Calculated properties

KNa2Au3P2 (R-3m) was studied in PBEsol, where its bulk modulus B equals 36 GPa. Ni₂AuIn₂ (P4/mbm) was studied in MACE-MPA-0 (machine-learned potential), where its bulk modulus B equals 93 GPa. Within MACE-MPA-0 (machine-learned potential), Ca2ZrSnP4 (P2/m) is found to have a bulk modulus B of 66 GPa. CsKO8Br2 (R-3m) was studied in SevenNet-l3i5 (machine-learned potential), where its bulk modulus B equals 13 GPa. Within r2SCAN, Mg2SnSiAs4 (I-4) is found to have a bulk modulus B of 60 GPa. Within PBEsol, RbAgS3 (C2/c) is found to have a bulk modulus B of 17 GPa. Within PET-OMat-S+D3(BJ) (machine-learned potential), Pt₂AgS₃ (P-3m1) is found to have a bulk modulus B of 80 GPa. Within PET-OMat-S (machine-learned potential), Cs₂ZnSnTe₃Se (Cm) is found to have a bulk modulus B of 14 GPa. Nb₄Co₂Ag (Cmmm) was studied in PET-OMat-S (machine-learned potential), where its bulk modulus B equals 174 GPa. Within vdW-DF-C09, Na₂CdBr₄ (Cmmm) is found to have a bulk modulus B of 17 GPa. Ag₂CuSnSe₄ (I-42m) was studied in PBEsol, where its bulk modulus B equals 61 GPa. YScZnIn (P4₂/mmc) was studied in r2SCAN, where its bulk modulus B equals 69 GPa.